Task: estimate the DFT (LDA) result for orthorhombic Cd2GaLiS2Se2 in Fmm2 (remark: doubtful: it includes the strain energy of another functional's geometry).
Answer: ΔH_mix relative to LiCd2GaS4 (I-42m) and LiCd2GaSe4 (I-42m) 4.727 meV per atom